{"compound": "glassy InGaZnO4", "system": "O atom (bonded to 1 In, 2 Ga and 1 Zn; 3.04 Å from the defect) at interstitial H (charge -1; as a hydroxyl; nearest metals Zn at 2.5 Å, Zn at 2.6 Å, In at 2.6 Å, In at 2.8 Å and Ga at 2.9 Å)", "method": "r²SCAN", "remark": "not checked against measurements; a learned potential made the glass; metals trap two of the electrons, and in HSE06 such forms are almost never as stable as charge +1; includes a lasting rearrangement of the glass; without the cell's charged background, about 0.2 eV higher per unit of positive charge; with the core hole its sign may differ", "initial-state O 1s core-level binding energy shift relative to the O average in the defect-free film [eV]": 0.17, "O 1s binding energy shift in the initial-state approximation, relative to the same atom without the defect [eV]": -0.36}